DFT-r2SCAN predicts that the 11 O atoms (those within 4 Å of the defect) at an O vacancy (charge +2; the missing O was bonded to 1 In, 1 Ga and 2 Zn; nearest metals Zn at 2.0 Å, Ga at 2.1 Å, Zn at 2.1 Å, In at 2.9 Å and Zn at 3.1 Å) in a-InGaZnO4 at a low density of 4.75 g/cm³ (remark: not checked against measurements; a learned potential made the glass; without the cell's charged background, about 0.2 eV higher per unit of positive charge) has an average defect-induced change in the initial-state O 1s binding energy of the same atoms of 0.17 eV.